At the PET-OMat-S (machine-learned potential) level, Li2CuP (space group F-43m) shows a Hill-averaged shear modulus GH of 43.91 GPa, a VRH-averaged elastic modulus E of 110.2 GPa, a C11 of 103.2 GPa, a C12 of 60.60 GPa, a C44 of 70.94 GPa and a Poisson's ratio from the Hill-averaged bulk and shear moduli of 0.255.